* LaAlO<sub>3</sub>(01-12) [R-3c]/K<sub>2</sub>O(111) [Fm-3m]: r2SCAN+rVV10 shortest distance across 2.20 Å
* W<sub>5</sub>Si<sub>3</sub>(100) [I4/mcm]/Sr<sub>3</sub>GeO(010) [Pnma]: r2SCAN+rVV10 shortest distance across 1.72 Å, interface dipole 2.04 eV
* Pd<sub>4</sub>S(100) [P-42<sub>1</sub>c]/CaO(100) [Fm-3m]: r2SCAN+rVV10 shortest distance across 2.13 Å, interface dipole 2.16 eV
* V<sub>2</sub>AlC(0001) [P6<sub>3</sub>/mmc]/PdSe<sub>2</sub>(001) [Pbca]: r2SCAN+rVV10 shortest distance across 2.41 Å, interface dipole 0.217 eV